DFT results

Formula & Symmetry & System & Theory & Remark & Result \\
\hline
SiB$_{4}$As$_{3}$ & P$\bar{4}$3m, no. 215 & - & r2SCAN & - & ω$_{log}$ 47.5 meV; clean-limit London penetration depth (r2SCAN) 47 nm; ξ$_{0}$ (clean limit, r2SCAN) 825 nm; r2SCAN product λ⟨ω²⟩ of EPC constant and mean square phonon frequency 1565 meV² \\
L12 zirconium trialuminide & - & spin-orbit: if heavy & r2SCAN & - & ω$_{log}$ 24.5 meV; clean-limit London penetration depth (r2SCAN, with any spin-orbit correction) 34 nm; coherence length ξ of the defect-free superconductor from r2SCAN, with any correction for spin-orbit interaction 1880 nm; electron–phonon coupling constant times mean square phonon energy (r2SCAN, including any spin–orbit correction) 300 meV² \\
PdPb$_{3}$Bi$_{2}$ & P4/nmm, no. 129 & - & PBEsol & - & ω$_{log}$ 5.5 meV; defect-free London length λ$_{L}$ 43 nm; ξ$_{clean}$ 158 nm; relative spread of the superconducting gap Δ$_{k}$ across the Fermi surface 29 %; electron–phonon coupling constant times mean square phonon energy 43 meV² \\
Hf$_{2}$Be$_{2}$C$_{3}$ & R$\bar{3}$m, no. 166 & - & r2SCAN & - & ω$_{log}$ 43.4 meV; r2SCAN product λ⟨ω²⟩ of EPC constant and mean square phonon frequency 650 meV² \\
Ti$_{2}$NbC$_{2}$N & Immm, no. 71 & spin-orbit: if heavy & r2SCAN & - & ω$_{log}$ 37.4 meV; clean-limit London penetration depth (r2SCAN, with any spin-orbit correction) 40 nm; coherence length ξ of the defect-free superconductor from r2SCAN, with any correction for spin-orbit interaction 227 nm; relative width of the superconducting gap distribution on the Fermi surface in r2SCAN, with any spin-orbit coupling correction 64 %; electron–phonon coupling constant times mean square phonon energy (r2SCAN, including any spin–orbit correction) 1149 meV² \\
HfTeS & P$\bar{3}$m1, no. 164 & - & PBEsol & - & ω$_{log}$ 13.5 meV; electron–phonon coupling constant times mean square phonon energy 118 meV² \\
LiZn$_{2}$SnO$_{4}$ & I$\bar{4}$2m, no. 121 & - & PBEsol & - & ω$_{log}$ 20.0 meV; defect-free London length λ$_{L}$ 101 nm; ξ$_{clean}$ 28 nm; relative spread of the superconducting gap Δ$_{k}$ across the Fermi surface 26 %; electron–phonon coupling constant times mean square phonon energy 495 meV² \\
AlB$_{2}$ (aluminum diboride) & P6/mmm, no. 191 & - & PBEsol & - & ω$_{log}$ 48.0 meV; defect-free London length λ$_{L}$ 26 nm; ξ$_{clean}$ 1027 nm; relative spread of the superconducting gap Δ$_{k}$ across the Fermi surface 104 %; electron–phonon coupling constant times mean square phonon energy 1471 meV² \\
ordered Na$_{0.5}$Li$_{0.5}$C$_{6}$ & P6/mmm, no. 191 & spin-orbit: if heavy & r2SCAN & - & ω$_{log}$ 104.2 meV; clean-limit London penetration depth (r2SCAN, with any spin-orbit correction) 42 nm; coherence length ξ of the defect-free superconductor from r2SCAN, with any correction for spin-orbit interaction 1010 nm; relative width of the superconducting gap distribution on the Fermi surface in r2SCAN, with any spin-orbit coupling correction 16 %; electron–phonon coupling constant times mean square phonon energy (r2SCAN, including any spin–orbit correction) 7164 meV² \\
LiZn$_{2}$GeO$_{4}$ & I$\bar{4}$2m, no. 121 & - & PBEsol & - & ω$_{log}$ 27.5 meV; defect-free London length λ$_{L}$ 79 nm; ξ$_{clean}$ 51 nm; relative spread of the superconducting gap Δ$_{k}$ across the Fermi surface 22 %; electron–phonon coupling constant times mean square phonon energy 733 meV² \\
In3S4 & Fd-3m & - & PBEsol & - & ω$_{log}$ 10.7 meV; defect-free London length λ$_{L}$ 81 nm; ξ$_{clean}$ 33 nm; relative spread of the superconducting gap Δ$_{k}$ across the Fermi surface 24 %; electron–phonon coupling constant times mean square phonon energy 356 meV² \\
CoNiSiP & Pmc2$_{1}$, no. 26 & spin-orbit: if heavy & r2SCAN & - & ω$_{log}$ 25.3 meV; electron–phonon coupling constant times mean square phonon energy (r2SCAN, including any spin–orbit correction) 237 meV² \\
Pb$_{3}$Sn & P6$_{3}$/mmc, no. 194 & - & PBEsol & - & ω$_{log}$ 5.2 meV; defect-free London length λ$_{L}$ 36 nm; ξ$_{clean}$ 110 nm; relative spread of the superconducting gap Δ$_{k}$ across the Fermi surface 37 %; electron–phonon coupling constant times mean square phonon energy 50 meV² \\
ordered In$_{0.5}$Ga$_{0.5}$Pb & P2/c, no. 13 & - & PBEsol & - & ω$_{log}$ 5.1 meV; defect-free London length λ$_{L}$ 50 nm; ξ$_{clean}$ 93 nm; relative spread of the superconducting gap Δ$_{k}$ across the Fermi surface 21 %; electron–phonon coupling constant times mean square phonon energy 66 meV² \\
LiC$_{5}$ & Cmmm, no. 65 & - & PBEsol & - & ω$_{log}$ 84.9 meV; defect-free London length λ$_{L}$ 38 nm; ξ$_{clean}$ 2467 nm; electron–phonon coupling constant times mean square phonon energy 5824 meV² \\
La$_{6}$YCd & R32, no. 155 & - & PBEsol & relaxed again into space group Fm-3m & ω$_{log}$ 7.1 meV; defect-free London length λ$_{L}$ 86 nm; ξ$_{clean}$ 37 nm; relative spread of the superconducting gap Δ$_{k}$ across the Fermi surface 17 %; electron–phonon coupling constant times mean square phonon energy 67 meV² \\